Relaxed structures from a DFT study of interstitial C near the interface of SiO2 on 4H-SiC(1-100)

They can include metastable forms and reference structures, such as a clean host or a free molecule. Learned potentials proposed many of the starting structures, and made any amorphous part.

A periodic cell (C161H8O138Si224, charge -1, net moment 1 μB), relaxed in HSE06:
531
Lattice="12.3112 10.0772 0 -12.3112 10.0772 0 -0.1149 0.7693 25.09" pbc="T T T"
C 7.793 7.085 0.12
C 4.61 7.202 0.117
Si -4.677 5.171 0.2
Si 4.535 5.281 0.166
C -4.536 7.074 0.205
C -7.697 7.193 0.162
C 1.485 7.187 0.223
H -9.271 10.027 0.186
H 3.016 10.045 0.161
Si -4.682 15.25 0.182
Si 4.532 15.359 0.184
C 1.495 17.262 0.246
Si 1.484 5.294 0.317
Si 1.48 15.374 0.326
Si -1.558 5.147 0.372
C -1.563 7.038 0.384
Si -1.562 15.22 0.373
C -1.557 17.112 0.369
Si 6.216 7.785 0.942
C -6.232 14.652 1.04
Si 3.034 2.787 1.125
C -3.155 4.541 1.143
Si -9.249 7.761 1.139
Si -6.137 7.77 1.063
Si 3.054 7.767 1.098
C 6.175 9.672 1.132
Si -6.213 12.773 1.142
Si 6.105 12.778 1.137
Si 3.027 12.87 1.127
C -3.159 14.623 1.141
C 6.082 14.661 1.058
Si -3.121 2.695 1.24
Si -0.011 2.65 1.173
C -0.005 4.538 1.185
C 3.039 4.681 1.177
Si -3.09 7.759 1.213
Si -0.022 7.76 1.196
Si 9.218 7.756 1.19
C -9.264 9.626 1.208
C -0.073 9.639 1.209
C 3.043 9.64 1.181
C -6.136 9.65 1.173
C -3.114 9.654 1.2
C 9.197 9.654 1.187
Si -0.014 12.727 1.176
Si -3.127 12.778 1.244
C -0.006 14.613 1.187
C 3.037 14.761 1.191
Si -0.025 17.836 1.195
C -0.072 19.715 1.208
C 1.535 2.089 2.038
Si -7.713 10.277 2.029
Si 1.506 10.271 2.05
Si 4.596 10.307 1.991
C -7.757 12.166 1.999
C 1.534 12.165 2.039
C 4.555 12.197 1.992
C -1.563 2.081 2.083
Si -10.806 10.272 2.054
Si -4.643 10.27 2.105
Si -1.583 10.265 2.113
Si 7.664 10.264 2.089
Si 10.726 10.263 2.107
C -4.678 12.166 2.078
C -1.566 12.16 2.085
C 7.635 12.163 2.071
C 6.245 7.128 2.668
Si -6.196 5.216 2.882
Si -3.126 5.21 2.928
Si 3.061 5.249 2.95
Si 6.099 5.239 2.879
C -6.155 7.114 2.859
C 3.059 7.145 2.877
Si -3.133 15.296 2.925
C -3.087 17.189 2.944
C -0.014 17.177 2.95
C 3.061 17.213 2.925
Si -0.019 5.203 2.959
C -3.097 7.107 2.96
C -0.01 7.104 2.956
Si -0.025 15.278 2.96
Si 3.049 15.327 2.957
Si 4.7 7.808 3.518
Si -1.566 2.703 3.843
Si 1.521 2.713 3.823
C -4.665 4.59 3.807
C -1.58 4.591 3.823
C 1.516 4.605 3.844
C 4.571 4.567 3.794
Si -4.642 7.735 3.819
Si -1.554 7.731 3.847
Si 1.54 7.747 3.838
Si 7.661 7.724 3.806
Si -7.701 7.751 3.788
C -10.808 9.632 3.828
C -7.712 9.637 3.81
C 1.503 9.634 3.827
C 7.67 9.617 3.844
C 4.596 9.67 3.76
Si -7.747 12.781 3.792
Si -4.666 12.795 3.837
Si -1.569 12.784 3.845
Si 1.518 12.781 3.824
Si 4.575 12.78 3.798
Si 7.652 12.777 3.834
C -4.672 14.684 3.804
C -1.581 14.67 3.823
C 1.516 14.671 3.848
C 4.59 14.674 3.808
Si -1.555 17.807 3.84
Si 1.52 17.823 3.83
C -4.639 9.622 3.856
C -1.572 9.621 3.866
C 10.741 9.62 3.86
Si -0.027 0.185 4.727
C -0.025 2.084 4.714
Si 3.05 10.248 4.698
Si 6.123 10.242 4.702
Si -9.261 10.259 4.703
Si -6.185 10.266 4.712
Si -3.107 10.262 4.742
Si -0.028 10.26 4.732
Si 9.203 10.252 4.736
C -9.268 12.146 4.701
C 6.113 12.146 4.691
C -6.201 12.154 4.692
C -3.113 12.16 4.722
C -0.027 12.159 4.717
C 3.048 12.15 4.702
C 9.201 12.153 4.718
C 5.141 6.952 4.988
Si -4.653 5.221 5.589
Si -1.573 5.222 5.603
Si 1.52 5.222 5.628
Si 4.663 5.228 5.615
C -7.709 7.119 5.574
C -4.646 7.114 5.593
C -1.575 7.113 5.618
C 1.493 7.125 5.629
C 7.735 7.121 5.612
Si -4.657 15.316 5.588
Si -1.572 15.304 5.603
Si 1.51 15.301 5.622
Si 4.59 15.3 5.585
C -1.538 17.193 5.613
C 1.523 17.195 5.611
C 4.441 6.989 6.238
Si -0.033 2.708 6.488
C -3.11 4.59 6.484
C -0.045 4.597 6.503
C 3.044 4.567 6.49
Si -6.179 7.743 6.474
Si -3.11 7.741 6.494
Si -0.049 7.741 6.514
Si 6.177 7.712 6.528
C -9.264 9.626 6.482
C -6.18 9.629 6.483
C -3.101 9.628 6.509
C -0.04 9.632 6.508
C 6.119 9.608 6.475
C 9.22 9.633 6.509
C 3.015 9.661 6.498
Si -9.277 12.779 6.47
Si -6.179 12.774 6.465
Si -3.104 12.788 6.496
Si -0.04 12.789 6.489
Si 3.042 12.775 6.473
Si 6.121 12.771 6.457
Si 9.207 12.776 6.492
C -6.148 14.636 6.491
C -3.099 14.673 6.484
C -0.04 14.675 6.501
C 3.055 14.668 6.497
C 6.12 14.662 6.465
Si -3.067 17.821 6.502
Si -0.017 17.818 6.504
Si 3.065 17.817 6.483
C -0.028 19.705 6.5
Si 2.924 7.791 6.658
C 4.587 12.145 7.326
C -7.725 12.15 7.325
C -1.562 2.089 7.397
C 1.491 2.068 7.362
Si 4.583 10.243 7.356
Si 7.666 10.249 7.368
Si -10.805 10.259 7.377
Si -7.723 10.261 7.354
Si -4.64 10.261 7.374
Si -1.568 10.268 7.402
Si 1.484 10.283 7.391
Si 10.754 10.268 7.398
C -4.642 12.146 7.358
C 7.66 12.146 7.35
C -1.563 12.166 7.4
C 1.487 12.169 7.365
C -6.17 7.113 8.243
Si -6.186 15.312 8.235
Si 6.12 15.297 8.23
Si -3.106 5.225 8.262
Si -0.052 5.225 8.287
Si 3.05 5.237 8.268
C -3.11 7.119 8.271
C -0.055 7.12 8.307
C 6.201 7.117 8.322
Si -3.101 15.306 8.263
Si -0.049 15.303 8.283
Si 3.054 15.297 8.281
C -3.081 17.2 8.282
C -0.03 17.195 8.291
C 3.064 17.191 8.27
C 2.981 7.128 8.408
Si 1.483 2.7 9.123
C -4.659 4.59 9.092
Si -7.69 7.731 9.139
C -7.716 9.614 9.119
C -4.635 9.631 9.146
C 4.593 9.611 9.125
C 7.689 9.635 9.15
Si -7.721 12.792 9.07
Si -4.648 12.788 9.119
Si 1.482 12.778 9.131
Si 4.591 12.775 9.074
Si 7.661 12.778 9.116
C -4.648 14.671 9.104
Si -1.56 2.713 9.184
C -1.589 4.604 9.213
C 1.483 4.586 9.154
C 4.605 4.604 9.164
Si -4.643 7.747 9.15
Si -1.595 7.748 9.191
Si 1.464 7.748 9.231
Si 4.621 7.722 9.153
Si 7.707 7.749 9.19
C -10.809 9.626 9.157
C -1.563 9.639 9.182
C 1.481 9.638 9.175
C 10.761 9.638 9.178
Si -1.563 12.793 9.187
C -1.581 14.683 9.215
C 1.489 14.666 9.152
C 4.607 14.666 9.164
Si -1.57 17.825 9.19
Si 1.518 17.819 9.153
C -9.26 12.125 9.906
C 3.049 12.121 9.907
Si -9.251 10.229 10.003
Si 3.055 10.222 10.008
Si -6.186 10.268 9.986
Si -3.101 10.276 10.047
Si 6.129 10.257 9.989
Si 9.221 10.276 10.045
C -6.205 12.15 9.951
C 6.108 12.142 9.952
C -3.118 12.157 10.021
C 9.195 12.157 10.017
C -0.017 2.096 10.107
Si -0.036 10.276 10.097
C -0.021 12.179 10.113
Si -0.021 20.348 10.084
Si -4.667 5.231 10.836
Si -4.657 15.312 10.843
Si 1.472 5.236 10.92
C -7.647 7.111 10.925
C -4.638 7.132 10.934
C 4.667 7.116 10.949
Si 1.481 15.312 10.914
C 1.52 17.202 10.931
Si 4.646 5.225 10.973
Si -1.602 5.256 11.016
C 1.484 7.127 10.995
C 7.701 7.133 10.968
C -1.614 7.151 11
Si -1.594 15.335 11.019
Si 4.647 15.294 10.972
C -1.593 17.229 11
Si -9.279 12.781 11.599
Si 3.033 12.774 11.601
C 3.029 4.59 11.739
Si 6.067 12.75 11.7
Si -6.245 12.757 11.699
C 3.033 14.662 11.735
C -3.197 4.563 11.777
Si 3.106 7.693 11.786
Si -6.142 7.806 11.825
Si -0.058 7.76 11.844
Si 6.181 7.802 11.838
C -9.236 9.569 11.787
C 3.07 9.568 11.794
C -6.177 9.68 11.753
C -3.097 9.698 11.838
C 6.14 9.677 11.759
C 9.226 9.697 11.839
Si -3.105 12.765 11.788
Si 9.207 12.763 11.784
C -6.103 14.628 11.849
C -3.19 14.642 11.786
C 6.204 14.623 11.845
Si -0.025 17.839 11.809
Si 3.111 17.773 11.767
Si -0.017 2.752 11.918
C -0.056 4.646 11.928
Si -3.149 7.82 11.872
C -0.031 9.628 11.897
Si -0.017 12.831 11.924
C -0.045 14.727 11.927
Si -3.126 17.897 11.889
C -0.016 19.703 11.884
C 1.613 2.053 12.645
Si -7.721 10.284 12.639
Si 4.591 10.278 12.641
C 1.612 12.129 12.648
C -7.799 12.173 12.578
C -4.712 12.201 12.628
C 4.513 12.168 12.579
C 7.602 12.199 12.626
C -1.579 2.089 12.708
Si -10.739 10.225 12.681
Si 1.566 10.223 12.687
Si -4.67 10.336 12.662
Si 7.65 10.333 12.664
C -1.581 12.169 12.714
Si -1.559 10.299 12.795
Si 10.764 10.296 12.789
O -3.621 4.944 13.129
O -3.615 15.019 13.14
O 3.284 6.924 13.24
O 3.282 16.998 13.22
O -0.136 7.096 13.341
O -0.066 17.18 13.311
Si 2.979 5.336 13.441
Si 2.988 15.41 13.436
O -5.937 7.51 13.455
O 6.395 7.511 13.47
O -3.354 7.57 13.503
Si -5.158 14.523 13.507
Si 7.151 14.521 13.503
O -3.322 17.656 13.525
Si 0.063 5.5 13.614
Si 0.085 15.584 13.609
H -1.646 2.481 13.731
H -1.652 12.562 13.737
O 2.118 2.528 13.927
O 2.122 12.604 13.928
O -5 12.913 13.866
O 7.313 12.912 13.864
H -7.681 9.835 14.045
H 4.631 9.833 14.049
Si -8.553 12.859 14.109
Si 3.762 12.856 14.108
O 1.55 5.257 14.179
O -10.574 9.724 14.215
O -4.714 9.732 14.179
O 1.728 9.723 14.221
O 7.615 9.736 14.183
O 1.566 15.324 14.185
O 3.988 4.404 14.319
Si -4.666 8.107 14.326
Si 7.666 8.11 14.335
O 3.999 14.479 14.312
O -1.501 9.842 14.372
O 10.832 9.845 14.368
O -5.677 5.118 14.841
O -0.929 5.064 14.81
O -5.676 15.193 14.847
O -0.915 15.168 14.806
O -8.116 12.165 15.475
O 4.194 12.165 15.477
O 2.788 7.748 15.748
Si 1.762 9.009 15.665
O 2.801 17.824 15.738
Si 1.772 19.084 15.656
O -4.662 7.834 15.921
O 7.659 7.837 15.929
Si -1.129 9.421 15.894
Si -1.116 19.495 15.89
O 0.237 8.541 15.964
O 0.248 18.612 15.956
Si -0.971 4.67 16.373
O -7.225 6.414 16.449
O 5.077 6.414 16.448
Si -0.968 14.76 16.367
Si -6.203 15.242 16.367
Si 6.113 15.239 16.364
O -1.287 3.086 16.458
O -1.285 13.176 16.452
O -2.354 8.676 16.606
O -2.342 18.751 16.6
O -10.013 10.098 16.746
Si -8.312 7.531 16.82
Si 3.992 7.532 16.823
O 2.291 10.102 16.751
O -0.81 10.699 16.809
O 11.517 10.69 16.815
Si -8.106 12.917 16.906
Si 4.202 12.919 16.907
O 5.487 13.868 16.948
O -6.823 13.868 16.951
O 2.959 3.85 17.099
O 0.455 4.918 17.14
O -2.174 5.441 17.106
O -7.672 9.028 17.077
O 4.633 9.029 17.076
O 2.959 13.931 17.1
O 0.454 15.003 17.143
O -2.18 15.525 17.09
O -4.875 5.26 17.235
Si -3.806 8.353 17.233
Si 8.519 8.356 17.236
O -4.886 15.355 17.246
Si -0.608 2.032 17.476
Si -0.612 12.117 17.471
O 0.942 2.418 17.716
Si -8.703 10.15 17.707
Si 3.605 10.153 17.709
O 0.939 12.499 17.707
Si 1.539 3.919 17.839
Si 1.536 13.999 17.839
O -8.114 11.647 17.916
O 4.194 11.649 17.917
Si -3.514 5.528 18.006
O -4.528 9.634 17.97
O 7.8 9.643 17.966
Si -3.513 15.61 18.001
O 3.271 7.114 18.216
O 3.273 17.189 18.21
O -3.643 7.136 18.327
O -3.629 17.218 18.331
O -1.27 2.162 18.934
O -1.267 12.237 18.933
O -3.434 14.44 19.137
O -3.441 4.369 19.153
O -9.094 9.599 19.181
O 3.218 9.604 19.184
O 1.817 4.328 19.373
O 1.812 14.399 19.376
Si -8.945 8.022 19.548
Si -4.29 10.206 19.504
Si 8.037 10.21 19.502
Si 3.36 8.027 19.552
O -2.72 9.798 19.637
O 9.611 9.807 19.626
O -4.425 11.866 19.777
O 7.896 11.868 19.786
O -7.464 7.776 20.128
O 4.843 7.778 20.132
O -0.594 8.189 20.331
Si -3.76 13.331 20.307
Si 8.557 13.333 20.321
O -0.555 18.273 20.311
Si -1.025 2.184 20.533
O 2.107 7.633 20.464
O -5.29 9.321 20.48
O 7.034 9.321 20.468
Si -1.032 12.257 20.535
O 2.128 17.694 20.473
Si -1.627 9.387 20.749
Si -1.595 19.466 20.725
Si 1.214 4.357 20.871
Si 1.21 14.43 20.874
O 0.192 3.115 21.018
O 0.413 5.764 21.037
O -0.777 10.741 21.047
O 11.557 10.744 21.036
O 0.188 13.188 21.023
O 0.415 15.84 21.042
O -2.405 2.804 21.097
Si 0.631 7.37 21.055
Si -6.193 8.073 21.074
Si 6.126 8.078 21.065
O -2.413 12.881 21.089
Si 0.649 17.445 21.057
O -5.369 6.685 21.257
O 6.95 6.692 21.252
O -4.537 14.265 21.417
O 7.785 14.266 21.441
O 2.435 4.155 21.945
O 9.754 8.944 21.927
O -2.604 8.964 21.954
O 2.434 14.236 21.951
Si -4.505 5.652 22.176
Si -4.492 15.726 22.157
O -3.035 16.478 22.317
O -3.066 6.428 22.36
O -6.836 8.348 22.522
O 5.483 8.374 22.507
O 0.625 7.92 22.558
O 0.643 17.996 22.561
Si -2.874 17.936 23.043
Si -2.922 7.89 23.083
O -9.372 8.985 23.139
O 2.925 9.006 23.107
Si 2.74 4.512 23.498
Si 2.739 14.597 23.501
Si 1.399 8.808 23.642
Si -7.834 8.934 23.627
Si 4.465 8.955 23.596
O 4.09 5.417 23.748
O -4.989 5.473 23.724
O -11.547 10.307 23.701
O 0.755 10.315 23.694
O 4.974 10.516 23.724
O -4.965 15.54 23.704
Si 1.409 18.877 23.658
O 8.059 8.218 23.849
O -7.33 10.491 23.75
O 4.09 15.503 23.764
O 1.453 5.422 23.907
O -4.298 8.236 23.919
O -1.82 10.949 23.914
O 10.496 10.944 23.907
O -4.656 10.973 23.882
O 7.656 10.988 23.86
O 1.456 15.508 23.915
O -1.622 18.167 24.049
H -1.626 5.505 24.05
O -1.654 8.115 24.069
H -1.626 15.569 24.053
Si 6.178 11.219 24.544
Si -0.329 1.038 24.585
O 2.853 3.264 24.567
Si -0.333 11.118 24.586
Si -6.131 11.193 24.574
Si -3.239 11.287 24.628
Si 9.073 11.287 24.616
O 2.851 13.35 24.571
O 5.969 12.827 24.739
O -0.096 2.654 24.784
O -0.096 12.734 24.786
O -6.344 12.797 24.756
O -3.228 12.905 24.834
O 9.088 12.906 24.828
